- a-Al2O3/a-SiO2 stack, heterointerface 2: HISS (remark: one small model of the interface; the same calculation in HSE06 missed its lab check) valence band offset (VBM of amorphous Al2O3 less that of amorphous SiO2) 0.54 eV, conduction band offset (CBM of amorphous SiO2 less that of amorphous Al2O3) 1.49 eV
- substrate-free ZrO2 film 5 cation layers thick, cut parallel to the (-111) plane of the monoclinic P21/c crystal, each face losing 2 O per 44 Å² and gaining 2 F for every O lost: r²SCAN+rVV10 (remark: not checked against measurements) change from the bulk in the spacing between cation layers 1 and 2 (counted from the face with the higher vacuum level) 0.9 %, change from the bulk in the spacing between cation layers 2 and 3 (counted from the face with the higher vacuum level) 0.6 %, change from the bulk in the spacing between cation layers 3 and 4 (counted from the face with the higher vacuum level) 0.5 %, change from the bulk in the spacing between cation layers 4 and 5 (counted from the face with the higher vacuum level) 0.3 %
- bare C54-TiSi2(001), tricarbonyl(trimethylenemethane)ruthenium adsorbed on a full inhibitor layer of acetylacetone (enol) (bound by Hacac → C5H7O2* + H*; 2.6 per nm²), less one molecule per cell,, 1.57 nm² cell, gas at 10 Pa: transition-state theory on rev-vdW-DF2//r²SCAN+rVV10 (remark: not checked against measurements; the slab has a lower form; with estimated vibrations) log10 of the equilibrium fractional coverage by the intact molecule, ignoring reactions (250 °C) -1.1
- monoclinic Ru2Y5 (C2/c, No. 15), relaxed using the r2SCAN functional, b the shortest axis and a the longest: LAK product ρλ of resistivity and mean free path (constant mean free path, from the conductivity's mean over directions) 33.3 ×10⁻¹⁶ Ω m²